LaRh2P2 in P4/nmm, neutral La vacancy, 40-atom cell, from the pure elements by r2SCAN → ΔEf 5.12 eV
Ca2Mg3Pd in R-3m by WC → bulk modulus B 43 GPa
Mn2Pt6Ni(001) surface in Fmmm, slab thickness = 11.6 Å by PBEsol (remark: not the ground state) → E_surf 2.34 J/m^2
Cu4Al(101) surface in I4/m, slab thickness = 9.2 Å by PBEsol → work function Φ 4.51 eV
SiN in Pnnm by HSE06 → calculated density 2.812 g/cm^3, mean nearest-neighbour (NN) spacing 1.736 angstrom, a 4.785 angstrom, cell length b 7.215 angstrom, unit-cell parameter c 2.880 angstrom, average distance from Si to its 4 nearest neighbors 1.893 angstrom [expt.: SiN (phase not stated): density 3.17 g/cm³ (silicocyanogen, (Si2N2)x)]
ZrNb2N(100) surface in P4/nmm, slab thickness = 9.8 Å by LDA → DOS near EF (about ±0.2 eV) 0.904 states/eV per atom
AlB2-type YB2, tungsten substituting for yttrium, 1 out of 18 by vdW-DF-cx (remark: doubtful: it includes the strain energy of another functional's geometry) → substitution energy 0.51 eV
Sr4Au3Bi in I4/mmm, neutral Au vacancy (8-fold site), 32-atom cell by r2SCAN+D4 → DOS near EF (about ±0.4 eV) 0.501 states/eV per atom
Rb2LiIrH6 in P-3m1, (11-20) surface, 11.8 Å film by WC (remark: doubtful: it includes the strain energy of another functional's geometry) → E_surf 0.30 J/m^2
Nb8V2Mo in C2/m by MACE-MPA-0 (machine-learned potential) → bulk modulus B 176 GPa
KHS(11-20) surface in R3m, slab thickness = 9.8 Å by HISS → E_vac − E_CBM 1.38 eV
Sc2GaAlO6 in R-3 by PBEsol → ε∞ (isotropic average) 4.403, directionally averaged long-wavelength refractive index 2.098, ne − no -0.197
MgLa5Sc2 in I4mm, neutral Mg interstitial, 32-atom cell by LDA → DOS near EF (about ±0.4 eV) 1.359 states/eV per atom
BaAl2O4 in P6322, P substituting for O (5-fold site), 1 in 24 by EV93 → total spin moment ms of the cell 1.007 μB, largest on-site spin moment 0.324 μB
Sc3Te4(001) surface in C2/m, slab thickness = 6.3 Å by PBEsol → E_surf 0.98 J/m^2
Ba2InO4 in I4/mmm by LDA → lowest zone-centre optic mode frequency (negative when imaginary) 86.25 1/cm